Computed values

Task: estimate the r2SCAN result for tetragonal La$_2$TiAu$_4$O$_2$ in I4/mmm.
Answer: volume 18.0 Å³/atom